DFT results

Crystal & Space group & Functional & Result \\
\hline
LaY$_3$O$_6$ & C2, #5 & r2SCAN shifted to the HSE06 gap & onset of direct absorption at 1 per μm 5.37 eV; computed onset above band gap 0.18 eV; onset of direct absorption at 10 per μm 6.13 eV; direct absorption at 589 nm 0.00 per μm; efficiency of an ideal solar cell 0.5 μm thick by direct absorption 0.0 % \\
Ti2NbFe & P4/mmm & r²SCAN & colour CIELAB (L*) 80; colour CIELAB (a*) 1; colour CIELAB (b*) 3; colour CIELAB (C*) 3 \\